{"compound": "ordered Cs0.25Rb0.25K0.5NaSe", "space_group": "I4mm, tetragonal", "method": "r²SCAN", "atomic volume [Å^3/atom]": 30.7}